| crystal | case | method | remark | ΔE, separated reactants → adsorbed products [eV] | energy of the separated products relative to the separated reactants [eV] | ΔE$_{rxn}$ (separated reactants → separated products, surface annealed) [eV] | desorption energy of the gaseous by-product [eV] |
|---|---|---|---|---|---|---|---|
| aminated m-HfO$_2$(001) slab carrying bridge-bonded NH$_2$ (3.8 nm⁻²) and bridge-bonded OH (3.8 nm⁻²) | reaction O-H* + Hf(NMe2)4 → O-Hf(NMe2)3* + HNMe2 (Hf(NMe2)4 = tetrakis(dimethylamido)hafnium), 1.06 nm² periodic slab model | rev-vdW-DF2//r2SCAN+rVV10 | not checked against measurements; the slab has a lower form | -1.02 | -0.94 | -1.53 | 0.08 |